Simulation summary

Formula	Space group	Method	Shear modulus μ [GPa]	Young's modulus (Y) [GPa]
V4GaSiC2	P-6m2	DFT (r2SCAN)	131	323
TlGa3As4	I-42m	r2SCAN+rVV10	39	98